Calculated properties

MN12-SX predicts that CsGaTe2 in Ama2 (+0.75% shear strain between [100] and [001]) has a theoretical VBM–CBM gap of 1.96 eV.

PET-OMat-S (machine-learned potential) predicts that TaPdNi2 in P4/mmm has a min. optical phonon freq. at Γ (imag. as negative) of 75.25 cm-1.

DFT (r2SCAN) gives Li3NbS2Se2 in Cmm2 (+1.6% biaxial strain in the (100) plane) an atomic volume of 29.6 Å³/atom.

DFT-PBEsol predicts that FeLuNS in P4/mmm, tetragonal (remark: not the ground state) has a formation energy of -0.83 eV atom⁻¹.

PET-OMat-S (machine-learned potential) gives Pd2PtAl5 in I4/mmm, tetragonal a C44 of 45.06 GPa, a ν (Hill average) of 0.339, a speed of sound (longitudinal, polycrystalline) of 5.042 km s⁻¹, a polycrystalline transverse sound velocity of 2.491 km s⁻¹ and a Debye temperature ΘD from the average sound velocity of 338.4 K.

DFT-PBEsol gives WAlInO6 in P-31c, trigonal a formation energy of -2.26 eV atom⁻¹.

PBEsol+SOC predicts that RePbF6 in R-3m, rhombohedral has a net spin moment of 0.36 μB per atom.

LDA+SOC gives NiCo3 in R-3m, rhombohedral (ε_biax = +3% in the (0001) plane, all other strains zero) a density of states within about 0.2 eV of the Fermi energy of 1.243 states/eV per atom, a maximum site-projected spin moment of 1.614 μ_B and a magnitude of the largest atomic orbital magnetic moment of 0.079 μ_B.